Relaxed structures from a DFT study of an ordered monolayer of the phosphonic acid C11H23O3P (R-PO(OH)2 → RPO3H* + ½ H2, R = undec-10-enyl) on bare Pt(111)

They can include metastable forms, forms that only their symmetry keeps from distorting, and reference structures, such as a clean host or a free molecule. Many lattices were held, and may come from another functional. Learned potentials proposed many of the starting structures, and made any amorphous part.

A slab (11 C, 22 H, 3 O, 1 P and 12 Pt atoms), relaxed in rev-vdW-DF2 with the first 6 atoms held:
49
Lattice="-4.1634 2.4037 0 0 -4.8075 0 0 0 42" pbc="T T F"
Pt 0 -3.205 1
Pt -1.388 -0.801 1
Pt -2.776 1.603 1
Pt -2.776 -1.603 3.266
Pt 0 -1.603 3.266
Pt -1.388 0.801 3.266
Pt -0.028 -4.528 5.569
Pt -1.365 -2.127 5.564
Pt -2.777 0.277 5.571
Pt -2.775 -2.399 7.844
Pt -0.004 -2.389 7.925
Pt -1.363 0.003 7.915
O -1.491 -0.176 10.043
O -4.078 0.029 10.132
H -1.599 -2.492 10.531
O -2.558 -2.769 10.693
P -2.72 0.441 10.713
H -2.83 -1.131 12.462
C -2.696 -0.037 12.452
H -0.539 0.039 12.563
H -3.58 0.41 12.941
H -1.341 -3.338 13.219
C -1.404 0.367 13.168
H -1.374 -1.325 14.515
C -1.312 -0.221 14.576
H -3.32 -2.535 14.723
H -2.193 0.095 15.168
C -0.039 -4.637 15.32
H -4.149 -1.13 15.398
H -4.156 0.857 16.637
C -4.107 1.961 16.717
H -1.952 -2.757 16.894
H -0.831 -0.146 17.309
C -2.843 -2.454 17.477
H -2.793 -1.35 17.551
H -2.789 0.645 18.809
C -2.77 -3.057 18.879
H -0.621 -2.918 19.136
H -3.679 2.029 19.445
C -1.542 -2.622 19.674
H -1.519 -1.516 19.731
H -1.488 0.504 21.032
C -1.524 -3.198 21.098
H -3.53 -0.585 21.545
H -2.469 -2.943 21.608
C -0.365 -2.714 21.914
C -0.467 -1.967 23.016
H -1.444 -1.672 23.414
H -3.752 0.778 23.568

A slab (11 C, 22 H, 3 O, 1 P and 12 Pt atoms), relaxed in rev-vdW-DF2 with the first 6 atoms held:
49
Lattice="-4.1634 2.4037 0 0 -4.8075 0 0 0 42" pbc="T T F"
Pt 0 -3.205 1
Pt -1.388 -0.801 1
Pt -2.776 1.603 1
Pt -2.776 -1.603 3.266
Pt 0 -1.603 3.266
Pt -1.388 0.801 3.266
Pt -0.022 -4.548 5.562
Pt -1.361 -2.141 5.566
Pt -2.775 0.259 5.569
Pt -2.768 -2.43 7.845
Pt -0.014 -2.431 7.914
Pt -1.375 -0.015 7.915
O -4.058 -0.219 10.058
O -1.469 -0.011 10.105
H -3.942 2.273 10.502
O -2.984 -2.808 10.677
P -2.82 0.402 10.704
C -2.786 -0.069 12.447
H -2.805 -1.172 12.453
H -0.649 0.147 12.679
H -3.727 0.287 12.906
H -1.568 -3.255 13.228
C -1.567 0.446 13.215
H -1.556 -1.202 14.611
C -1.514 -0.095 14.644
H -3.53 -2.378 14.834
H -2.415 0.225 15.2
C -0.264 -4.476 15.406
H -0.225 -3.371 15.461
H -0.238 -1.357 16.757
C -0.188 -0.252 16.816
H -2.2 -2.557 17.008
H -1.082 0.058 17.391
C -3.096 -2.252 17.583
H -3.05 -1.147 17.648
H -3.054 0.855 18.922
C -3.03 -2.846 18.988
H -0.881 -2.71 19.234
H -3.939 2.247 19.551
C -1.799 -2.414 19.778
H -1.773 -1.31 19.839
H -1.737 0.706 21.129
C -1.77 -2.995 21.2
H -3.771 -0.396 21.625
H -2.71 -2.74 21.719
C -0.6 -2.518 22.004
C -0.687 -1.774 23.109
H -1.658 -1.473 23.517
H -3.963 0.966 23.651

A slab (11 C, 22 H, 3 O, 1 P and 12 Pt atoms), relaxed in rev-vdW-DF2 with the first 6 atoms held:
49
Lattice="-4.1634 2.4037 0 0 -4.8075 0 0 0 42" pbc="T T F"
Pt 0 -3.205 1
Pt -1.388 -0.801 1
Pt -2.776 1.603 1
Pt -2.776 -1.603 3.266
Pt 0 -1.603 3.266
Pt -1.388 0.801 3.266
Pt -1.683 -2.554 5.554
Pt -3.061 -0.167 5.609
Pt -0.276 -0.18 5.555
Pt -0.827 -3.685 7.857
Pt -2.216 -1.268 7.928
Pt -3.6 1.123 7.924
O -2.104 -1.343 10.116
O -3.674 1.279 10.075
H -3.791 -1.217 10.509
O -0.586 -3.348 10.679
P -0.751 -1.751 10.715
C -0.793 -1.287 12.459
H -0.777 -0.184 12.469
H -2.93 -1.51 12.684
H -4.016 0.763 12.921
H -2.008 -2.913 13.234
C -2.013 -1.807 13.222
H -2.017 -0.158 14.615
C -2.068 -1.264 14.651
H -0.054 -3.775 14.84
H -1.169 -1.588 15.21
C -3.321 -1.677 15.416
H -3.368 -2.781 15.483
H -3.334 0.028 16.745
C -3.391 -1.076 16.819
H -1.38 -3.56 17.02
H -2.497 -1.384 17.395
C -0.483 -3.865 17.594
H -0.538 -0.161 17.675
H -0.508 -2.147 18.911
C -0.538 -3.252 18.992
H -2.685 1.435 19.259
H -3.789 -1.131 19.552
C -1.765 -3.667 19.798
H -1.796 0.036 19.873
H -1.799 -1.964 21.128
C -1.775 -3.069 21.212
H -0.832 -3.325 21.726
H -3.934 1.565 21.661
C -2.94 1.28 22.033
C -2.846 0.546 23.145
H -1.873 0.242 23.545
H -3.73 0.223 23.7

A slab (22 C, 44 H, 6 O, 2 P and 28 Pt atoms), relaxed in rev-vdW-DF2 with the first 14 atoms held:
102
Lattice="-9.7146 -2.4037 0 0 -4.8075 0 0 0 42" pbc="T T F"
Pt -6.939 -5.609 1
Pt -4.163 -5.609 1
Pt -8.327 -3.205 1
Pt -5.551 -3.205 1
Pt -2.776 -3.205 1
Pt 0 -3.205 1
Pt -1.388 -0.801 1
Pt -8.327 -6.41 3.266
Pt -6.939 -4.006 3.266
Pt -4.163 -4.006 3.266
Pt -1.388 -4.006 3.266
Pt -5.551 -1.603 3.266
Pt -2.776 -1.603 3.266
Pt 0 -1.603 3.266
Pt -8.348 -4.818 5.528
Pt -2.811 -4.824 5.519
Pt -4.2 -2.401 5.546
Pt -1.41 -2.425 5.509
Pt -5.557 -4.806 5.601
Pt -0.007 -4.808 5.555
Pt -6.95 -2.432 5.559
Pt -7.001 -5.642 7.803
Pt -2.846 -3.256 7.802
Pt -0.119 -3.265 7.847
Pt -8.409 -3.238 7.836
Pt -1.486 -0.849 7.786
Pt -4.214 -5.659 7.917
Pt -5.618 -3.249 7.935
O -8.415 -3.32 9.977
O -0.277 -3.001 9.978
O -5.625 -3.052 10.113
O -3.98 -1.039 10.169
H -7.74 -6.623 10.4
O -7.505 -5.648 10.527
P -8.783 -4.689 10.585
H -3.419 -4.364 10.552
O -3.146 -3.396 10.685
P -4.395 -2.402 10.757
H -0.502 -4.922 11.828
C -9.102 -4.328 12.311
H -1.509 -1.491 12.267
H -5.789 -5.174 12.471
C -0.569 -0.971 12.524
C -4.635 -2.199 12.551
H -8.168 -3.879 12.694
H -6.748 -1.8 12.804
H -9.247 -5.278 12.853
H -3.666 -1.799 12.907
C -5.784 -6.122 13.039
H -4.712 -3.22 12.971
H -1.705 -3.463 13.627
C -0.589 -0.483 13.971
H -2.699 -4.827 14.132
H -9.336 -2.391 14.194
C -1.725 -4.331 14.312
H -6.848 -4.004 14.44
C -5.704 -5.833 14.543
H -0.631 -1.353 14.654
H -7.811 -5.429 14.841
H -4.734 -5.351 14.773
C -6.839 -4.936 15.04
H -5.706 -1.978 15.11
H -2.785 -2.036 15.526
C -1.646 -3.863 15.764
H -0.67 -3.363 15.929
H -3.746 -3.426 16.034
C -2.771 -2.924 16.187
H -7.917 -2.742 16.316
H -1.639 -4.747 16.432
C -6.763 -4.562 16.52
H -5.797 -4.06 16.724
H -8.874 -4.155 16.764
C -7.908 -3.647 16.956
H -6.762 -5.478 17.141
H -3.811 -5.469 17.434
C -2.649 -2.475 17.643
H -1.678 -1.961 17.782
H -4.752 -2.06 17.955
C -3.778 -1.551 18.092
H -9.034 -6.237 18.208
H -2.611 -3.363 18.303
C -7.845 -3.228 18.424
H -6.894 -2.694 18.619
H -0.254 -0.458 18.649
C -9.013 -2.337 18.843
H -7.818 -4.131 19.064
H -4.855 -4.073 19.337
C -3.639 -1.099 19.552
H -2.655 -5.409 19.673
C -4.716 -4.956 19.977
H -0.481 -2.504 20.15
H -3.629 -1.979 20.221
C -8.955 -6.732 20.321
H -7.995 -6.207 20.495
C -0.383 -3.442 20.716
C -5.501 -5.104 21.048
H -8.945 -2.825 20.962
H -6.263 -4.365 21.307
H -5.399 -5.967 21.713
C -1.282 -3.722 21.664
H -2.103 -3.041 21.898
H -1.225 -4.647 22.245

A slab (22 C, 44 H, 6 O, 2 P and 28 Pt atoms), relaxed in rev-vdW-DF2 with the first 14 atoms held:
102
Lattice="-9.7146 -2.4037 0 0 -4.8075 0 0 0 42" pbc="T T F"
Pt -6.939 -5.609 1
Pt -4.163 -5.609 1
Pt -8.327 -3.205 1
Pt -5.551 -3.205 1
Pt -2.776 -3.205 1
Pt 0 -3.205 1
Pt -1.388 -0.801 1
Pt -8.327 -6.41 3.266
Pt -6.939 -4.006 3.266
Pt -4.163 -4.006 3.266
Pt -1.388 -4.006 3.266
Pt -5.551 -1.603 3.266
Pt -2.776 -1.603 3.266
Pt 0 -1.603 3.266
Pt -8.347 -4.81 5.504
Pt -5.561 -4.797 5.532
Pt -0.028 -4.789 5.516
Pt -6.921 -2.405 5.532
Pt -2.793 -4.794 5.57
Pt -4.167 -2.425 5.617
Pt -1.422 -2.372 5.566
Pt -6.988 -5.595 7.809
Pt -4.25 -5.579 7.835
Pt -8.368 -3.171 7.771
Pt -0.009 -3.165 7.781
Pt -5.656 -3.195 7.944
Pt -2.89 -3.157 7.944
Pt -1.453 -0.781 7.858
O -0.073 -3.161 9.964
O -1.263 -0.633 9.971
O -5.683 -3.394 10.056
O -2.614 -3.241 10.089
H -8.821 -5.393 10.38
P -1.347 -3.999 10.497
O -7.46 -5.216 10.762
P -6.661 -3.941 11.093
H -7.484 -1.897 11.235
O -7.74 -2.847 11.499
H -0.138 -2.134 12.242
H -4.866 -4.956 12.274
C -1.105 -4.082 12.276
H -0.302 -4.832 12.378
H -4.418 -2.485 12.39
C -5.659 -4.246 12.569
H -2.015 -4.52 12.721
C -0.679 -2.773 12.959
C -5.066 -2.958 13.151
H -6.305 -4.75 13.311
H -1.57 -2.201 13.269
H -5.891 -2.251 13.359
H -8.618 -6.053 13.802
H -8.456 -3.553 14.067
C -9.478 -5.45 14.154
H -3.392 -3.815 14.23
C -4.276 -3.185 14.442
H -3.289 -1.264 14.357
C -8.957 -4.184 14.826
H -0.288 -3.677 14.898
C -3.819 -1.887 15.103
H -4.892 -3.762 15.158
H -0.093 -1.183 15.207
H -4.706 -1.298 15.409
H -7.137 -5.072 15.589
H -6.937 -2.581 15.886
C -7.985 -4.469 15.97
H -2.022 -2.693 15.985
H -1.951 -4.982 16.246
C -2.908 -2.114 16.309
C -7.447 -3.209 16.642
H -8.483 -5.105 16.729
H -3.428 -2.752 17.048
H -8.296 -2.604 17.013
C -2.438 -0.832 16.992
H -3.314 -5.073 17.364
H -5.631 -4.094 17.423
C -6.491 -3.502 17.796
H -0.594 -1.657 17.757
H -5.437 -1.612 17.774
H -0.488 -3.976 18.13
C -1.469 -1.099 18.144
H -6.997 -4.15 18.537
C -5.975 -2.25 18.499
H -6.829 -6.457 18.861
C -0.981 -4.649 18.857
H -1.949 -1.769 18.881
H -1.842 -4.083 19.26
H -4.213 -3.192 19.312
H -8.884 -3.154 19.586
H -3.916 -5.49 19.734
C -5.056 -2.575 19.685
H -8.638 -5.449 20.038
C -0.011 -0.162 20.005
H -5.6 -3.201 20.414
C -4.515 -1.354 20.363
C -9.18 -6.155 20.682
H -0.511 -0.813 20.742
C -4.727 -5.833 21.639
C -9.316 -5.867 21.979
H -4.311 -4.92 22.072
H -5.325 -1.661 22.299
H -8.897 -4.955 22.411
H -0.137 -4.134 22.658

A slab (22 C, 44 H, 6 O, 2 P and 28 Pt atoms), relaxed in rev-vdW-DF2 with the first 14 atoms held:
102
Lattice="-9.7146 -2.4037 0 0 -4.8075 0 0 0 42" pbc="T T F"
Pt -6.939 -5.609 1
Pt -4.163 -5.609 1
Pt -8.327 -3.205 1
Pt -5.551 -3.205 1
Pt -2.776 -3.205 1
Pt 0 -3.205 1
Pt -1.388 -0.801 1
Pt -8.327 -6.41 3.266
Pt -6.939 -4.006 3.266
Pt -4.163 -4.006 3.266
Pt -1.388 -4.006 3.266
Pt -5.551 -1.603 3.266
Pt -2.776 -1.603 3.266
Pt 0 -1.603 3.266
Pt -8.296 -4.796 5.531
Pt -9.697 -2.41 5.5
Pt -1.39 -2.403 5.502
Pt -5.54 -4.824 5.591
Pt -2.797 -4.779 5.556
Pt -6.944 -2.394 5.589
Pt -4.159 -2.388 5.56
Pt -9.701 -5.602 7.764
Pt -5.526 -3.18 7.828
Pt -1.355 -0.786 7.756
Pt -6.919 -5.584 7.91
Pt -4.137 -5.584 7.93
Pt -8.338 -3.187 7.878
Pt -2.725 -3.198 7.857
O -2.529 -3.064 9.937
O -3.986 -5.709 10.047
O -7.012 -5.485 10.103
O -8.71 -3.508 10.083
H -0.66 -1.107 10.499
H -6.553 -2.189 10.588
P -2.861 -1.749 10.668
P -7.505 -4.182 10.766
O -6.309 -3.137 10.858
O -1.545 -0.887 10.919
H -4.3 -2.791 12.219
C -3.368 -2.212 12.335
H -8.79 -5.336 12.388
H -2.001 -3.884 12.356
C -7.95 -4.621 12.462
H -6.386 -6.101 12.695
H -3.603 -1.291 12.9
H -8.336 -3.708 12.954
C -2.272 -3.041 13.015
H -1.361 -2.423 13.118
C -6.78 -5.231 13.248
H -5.951 -4.501 13.299
H -3.608 -4.152 14.316
H -1.397 -0.516 14.27
C -2.662 -3.579 14.391
H -8.054 -6.333 14.611
C -7.162 -5.678 14.662
H -5.767 -2.513 14.729
C -1.564 -4.475 14.962
H -0.611 -3.909 14.975
H -2.868 -2.742 15.086
H -5.112 -5.804 15.349
H -7.458 -4.801 15.272
C -6.022 -1.628 15.344
H -0.631 -1.983 16.175
C -1.84 -5.008 16.365
H -2.806 -0.743 16.374
H -5.048 -3.828 16.724
H -9.477 -2.986 16.808
H -7.265 -2.667 16.783
C -6.323 -2.084 16.773
C -0.729 -1.122 16.864
H -1.965 -4.16 17.066
H -4.246 -2.368 17.306
H -6.505 -6.009 17.418
C -5.197 -2.934 17.361
H -9.463 -5.831 18.065
C -0.935 -1.632 18.289
H -1.903 -2.166 18.353
H -4.186 -5.148 18.71
C -9.527 -4.964 18.75
H -8.556 -4.439 18.659
C -5.428 -3.377 18.806
H -6.378 -3.942 18.877
H -1.022 -0.776 18.984
H -3.33 -3.698 19.24
C -4.288 -4.243 19.341
H -5.556 -2.486 19.451
H -8.47 -2.474 19.917
C -9.697 -5.465 20.191
H -0.967 -3.564 20.276
C -8.622 -6.428 20.593
H -3.23 -1.688 20.746
C -4.469 -4.663 20.807
H -5.436 -5.196 20.901
H -0.004 -2.205 20.889
C -3.352 -5.543 21.282
H -4.536 -3.766 21.449
C -7.849 -6.323 21.677
H -7.085 -2.261 21.911
C -2.493 -5.239 22.259
H -7.96 -5.491 22.379
H -1.684 -1.106 22.545
H -2.573 -4.298 22.814

A slab (22 C, 44 H, 6 O, 2 P and 28 Pt atoms), relaxed in rev-vdW-DF2 with the first 14 atoms held:
102
Lattice="-9.7146 -2.4037 0 0 -4.8075 0 0 0 42" pbc="T T F"
Pt -6.939 -5.609 1
Pt -4.163 -5.609 1
Pt -8.327 -3.205 1
Pt -5.551 -3.205 1
Pt -2.776 -3.205 1
Pt 0 -3.205 1
Pt -1.388 -0.801 1
Pt -8.327 -6.41 3.266
Pt -6.939 -4.006 3.266
Pt -4.163 -4.006 3.266
Pt -1.388 -4.006 3.266
Pt -5.551 -1.603 3.266
Pt -2.776 -1.603 3.266
Pt 0 -1.603 3.266
Pt -2.812 -4.447 5.55
Pt -9.692 -6.837 5.552
Pt -8.313 -4.43 5.58
Pt -5.576 -4.437 5.621
Pt -6.956 -2.03 5.586
Pt -4.157 -2.037 5.563
Pt -1.381 -2.037 5.551
Pt -1.39 -4.644 7.838
Pt -4.148 -4.625 7.918
Pt -8.334 -2.204 7.931
Pt -5.549 -2.228 7.886
Pt -2.757 -2.242 7.912
Pt -0.025 -2.203 7.879
Pt -6.916 -4.623 7.975
O -7.127 -4.721 10.144
O -4.15 -4.628 10.083
O -8.487 -2.134 10.079
O -9.655 -4.649 10.307
O -2.472 -2.652 10.327
H -0.883 -2.607 10.446
H -4.675 -1.302 10.498
P -8.332 -5.523 10.634
O -4.965 -2.265 10.654
P -3.77 -3.31 10.79
H -2.557 -0.778 12.132
C -8.298 -5.649 12.442
H -7.081 -2.63 12.401
C -3.691 -3.769 12.527
H -9.272 -6.091 12.726
H -1.581 -4.236 12.704
H -6.193 -5.987 12.841
C -2.554 -4.743 12.848
H -4.67 -4.224 12.761
H -8.28 -4.622 12.85
C -7.155 -6.509 12.995
H -3.614 -2.849 13.132
H -1.499 -2.256 13.994
C -2.665 -5.257 14.281
H -6.172 -3.852 14.402
H -3.644 -0.956 14.404
C -7.339 -2.038 14.479
H -8.316 -2.542 14.615
H -0.572 -0.884 14.604
C -1.547 -1.4 14.695
H -5.256 -2.433 14.917
H -2.692 -4.399 14.98
C -6.234 -2.941 15.028
H -7.396 -5.914 15.077
H -0.547 -3.713 15.904
C -1.723 -1.908 16.124
H -2.7 -2.424 16.208
H -5.243 -5.168 16.326
H -9.353 -4.729 16.506
C -6.418 -3.357 16.488
H -7.394 -3.869 16.603
C -0.613 -2.846 16.588
H -1.786 -1.044 16.814
H -4.329 -3.762 16.878
C -5.303 -4.279 16.985
H -6.474 -2.46 17.133
H -9.333 -2.733 17.82
C -0.804 -3.338 18.021
H -1.774 -3.868 18.098
H -4.272 -1.719 18.253
H -8.427 -6.142 18.396
C -5.471 -4.733 18.434
C -9.398 -6.664 18.493
H -6.434 -5.27 18.543
H -0.885 -2.47 18.704
H -3.37 -5.113 18.802
C -4.337 -5.639 18.911
H -5.547 -3.849 19.094
H -8.344 -4.159 19.721
C -9.572 -7.144 19.94
H -0.838 -0.442 20.03
H -3.271 -3.122 20.209
C -8.485 -3.278 20.361
C -4.498 -1.289 20.368
H -5.473 -1.807 20.465
H -9.604 -6.276 20.624
C -3.394 -2.205 20.802
H -4.537 -5.217 21.037
C -7.686 -3.116 21.42
H -6.907 -3.841 21.667
C -2.552 -1.974 21.813
H -1.755 -2.675 22.071
H -7.787 -2.251 22.083
H -2.635 -1.071 22.426

A slab (11 C, 22 H, 3 O, 1 P and 16 Pt atoms), relaxed in rev-vdW-DF2 with the first 8 atoms held:
53
Lattice="-5.5512 0 0 0 -4.8075 0 0 0 42" pbc="T T F"
Pt -2.776 -3.205 1
Pt 0 -3.205 1
Pt -4.163 -0.801 1
Pt -1.388 -0.801 1
Pt -4.163 -4.006 3.266
Pt -1.388 -4.006 3.266
Pt -2.776 -1.603 3.266
Pt 0 -1.603 3.266
Pt -4.05 -2.504 5.541
Pt -1.26 -2.467 5.549
Pt -2.657 -0.087 5.524
Pt -5.441 -0.075 5.621
Pt -2.427 -3.446 7.825
Pt -3.786 -1.038 7.841
Pt -5.166 -3.458 7.925
Pt -1.032 -1.045 7.923
O -5.033 -3.153 10.039
O -1.195 -1.172 10.112
H -1.641 -4.457 10.65
P -0.664 -2.48 10.752
O -1.871 -3.506 10.909
H -4.653 -0.228 11.794
H -3.597 -1.603 12.106
C -0.144 -2.042 12.418
C -4.498 -1.082 12.479
H -1.031 -1.592 12.902
H -5.485 -2.98 12.961
H -3.249 -3.551 13.414
H -2.179 -0.089 13.772
C -4.288 -0.583 13.911
C -3.124 -4.415 14.092
H -5.22 -0.095 14.258
H -4.147 -1.451 14.586
H -1.943 -2.089 15.107
C -2.985 -3.938 15.539
H -0.878 -3.453 15.453
C -1.824 -2.97 15.767
H -3.932 -3.457 15.857
H -2.864 -0.009 16.201
H -0.638 -0.656 16.765
H -5.137 -2.036 17.1
C -1.689 -2.501 17.216
C -0.52 -1.538 17.424
H -2.634 -2.022 17.538
H -1.556 -3.378 17.879
H -3.889 -0.325 18.355
C -0.35 -1.088 18.877
C -4.701 -0.205 19.084
H -1.265 -0.583 19.242
H -0.236 -1.997 19.498
C -4.54 -4.131 20.075
H -3.628 -3.537 20.172
H -5.312 -3.975 20.836

A slab (11 C, 22 H, 3 O, 1 P and 16 Pt atoms), relaxed in rev-vdW-DF2 with the first 8 atoms held:
53
Lattice="-5.5512 0 0 0 -4.8075 0 0 0 42" pbc="T T F"
Pt -2.776 -3.205 1
Pt 0 -3.205 1
Pt -4.163 -0.801 1
Pt -1.388 -0.801 1
Pt -4.163 -4.006 3.266
Pt -1.388 -4.006 3.266
Pt -2.776 -1.603 3.266
Pt 0 -1.603 3.266
Pt -1.419 -2.448 5.515
Pt -0.019 -0.055 5.537
Pt -4.183 -2.429 5.559
Pt -2.82 -0.016 5.586
Pt -0.097 -3.308 7.806
Pt -1.473 -0.907 7.812
Pt -2.844 -3.333 7.885
Pt -4.292 -0.914 7.923
O -2.6 -3.012 9.957
O -4.321 -1.038 10.136
H -4.659 -4.287 10.766
P -3.696 -2.305 10.772
O -4.837 -3.36 11.125
H -2.221 -0.973 11.999
H -1.546 -3.451 12.244
C -2.91 -1.781 12.306
C -2.133 -2.906 13.002
H -3.674 -1.329 12.965
H -2.841 -3.626 13.452
H -0.508 -1.624 13.604
H -5.329 -4.007 13.874
C -1.172 -2.379 14.068
C -0.323 -3.489 14.687
H -1.734 -1.846 14.861
H -0.986 -4.248 15.144
H -4.219 -2.225 15.277
H -3.466 -4.622 15.52
C -4.877 -2.991 15.732
C -4.018 -4.105 16.331
H -5.421 -2.474 16.548
H -4.675 -0.065 16.785
H -2.366 -2.842 16.947
H -1.537 -0.371 17.248
C -3.033 -3.608 17.387
C -2.198 -4.725 18.012
H -3.599 -3.089 18.186
H -2.874 -0.725 18.348
H -0.597 -3.516 18.879
C -1.356 -4.251 19.204
H -2.03 -3.712 19.901
C -0.706 -0.57 19.948
H -4.273 -4.641 20.029
H -1.375 -1.392 20.236
C -4.967 -0.638 20.285
H -4.563 -1.486 20.844

A slab (11 C, 22 H, 3 O, 1 P and 16 Pt atoms), relaxed in rev-vdW-DF2 with the first 8 atoms held:
53
Lattice="2.7756 4.8075 0 -2.7756 4.8075 0 0 0 42" pbc="T T F"
Pt 0 1.603 1
Pt -1.388 4.006 1
Pt 1.388 4.006 1
Pt 0 6.41 1
Pt 0 3.205 3.266
Pt -1.388 5.609 3.266
Pt 1.388 5.609 3.266
Pt 0 8.012 3.266
Pt -1.386 2.412 5.54
Pt -2.763 4.808 5.538
Pt -1.368 7.215 5.544
Pt -0.007 4.819 5.576
Pt 0.035 1.61 7.801
Pt 1.426 4.011 7.818
Pt -1.345 4.022 7.897
Pt 0.037 6.409 7.909
O -1.518 4.005 10.005
O 0.052 6.503 10.041
H 0.162 1.659 10.417
P 0.997 7.49 10.754
O -0.398 1.973 11.173
H -0.791 8.15 12.086
H -1.674 5.094 12.337
C 0.259 7.908 12.338
H 0.24 6.997 12.961
C -1.862 4.286 13.062
H -0.878 3.985 13.469
H 1.775 4.983 13.762
H 0.608 2.071 14.003
C -2.763 4.814 14.181
C 0.508 1.311 14.802
H -0.106 8.85 14.967
H -1.251 5.973 15.221
H 1.334 6.77 15.477
H 0.125 3.928 15.708
C -0.421 1.84 15.896
C 0.037 3.165 16.505
H -0.515 1.082 16.698
H 1.058 3.041 16.921
H -1.908 3.829 17.206
H -0.375 5.788 17.509
C -0.887 3.678 17.609
C -0.388 4.971 18.255
H -0.988 2.898 18.388
H 0.663 4.828 18.573
H -2.257 5.632 19.167
C -1.22 5.399 19.471
H -1.289 4.534 20.161
C -0.625 6.559 20.21
H 0.435 2.988 20.338
H 0.438 6.459 20.473
C 1.495 2.858 20.572
H 1.983 3.664 21.125

A slab (11 C, 22 H, 3 O, 1 P and 16 Pt atoms), relaxed in rev-vdW-DF2 with the first 8 atoms held:
53
Lattice="-5.5512 0 0 0 -4.8075 0 0 0 42" pbc="T T F"
Pt -2.776 -3.205 1
Pt 0 -3.205 1
Pt -4.163 -0.801 1
Pt -1.388 -0.801 1
Pt -4.163 -4.006 3.266
Pt -1.388 -4.006 3.266
Pt -2.776 -1.603 3.266
Pt 0 -1.603 3.266
Pt -1.361 -2.458 5.524
Pt -4.123 -2.428 5.55
Pt -5.516 -0.053 5.525
Pt -2.76 -0.024 5.597
Pt -5.472 -3.32 7.804
Pt -1.287 -0.915 7.814
Pt -2.662 -3.333 7.892
Pt -4.092 -0.918 7.911
O -2.511 -3.05 9.985
O -4.187 -1.04 10.121
H -4.651 -4.322 10.657
P -3.66 -2.36 10.734
O -4.877 -3.373 10.922
H -1.145 -1.272 11.616
H -2.164 -0.021 12.323
C -3.047 -2.004 12.385
C -1.835 -1.064 12.454
H -2.789 -2.987 12.817
H -3.891 -1.616 12.979
H -5.096 -4.609 13.361
H -0.526 -2.194 13.724
C -1.104 -1.256 13.789
C -0.176 -0.12 14.213
H -0.786 -4.046 14.48
H -1.846 -1.416 14.596
H -3.302 -3.845 15.065
H -4.235 -1.386 15.134
C -4.851 -0.508 15.406
C -3.932 -4.203 15.905
H -4.543 -3.336 16.218
H -5.501 -0.847 16.237
H -1.488 -3.158 16.725
H -2.423 -0.698 16.736
C -3.03 -4.64 17.059
C -2.1 -3.539 17.567
H -2.697 -2.683 17.928
H -3.656 -0.195 17.899
H -5.098 -2.566 18.327
H -0.629 -0.108 18.345
C -1.173 -4.016 18.695
C -0.185 -2.974 19.124
H -1.774 -4.342 19.563
C -0.033 -2.509 20.367
H -4.848 -1.739 20.608
H -0.648 -2.883 21.191
